FeCo5Ni2 (space group I4/mmm) by r²SCAN → magnetic moment 1.68 μB per atom
TlIn2TiBr6 (space group P-1) by r2SCAN+U+rVV10 → electron effective mass 3.60 electron masses
FrAmBr6 (space group R-3m) by r2SCAN+rVV10 → energy above hull 134 meV/atom, density 5.30 g/cm³, formation energy with spin-orbit coupling -1.385 eV/atom
Ba6Rh2Cu (space group C2/m) by r2SCAN+rVV10 → field gradient Vzz (Rh) -2.52 ×10²¹ V/m², field gradient's asymmetry (Rh) 0.55, field gradient Vzz (Cu) -1.81 ×10²¹ V/m², field gradient's asymmetry (Cu) 0.82, quadrupole coupling size (Cu) 9.65 MHz, highest NQR line (Cu) 5.34 MHz
K2Zn2O3 (space group P21/c) by HSE → calculated band gap 3.15 eV
Ta4Co2C (space group Fd-3m) by r²SCAN → site moments (Co) 1.39 μB
Y6BiP2Se3 (space group C2/m) by r2SCAN+rVV10 → calculated band gap 0.00 eV
La8IrAu2C (space group P-1) by r²SCAN → formation energy -0.48 eV per atom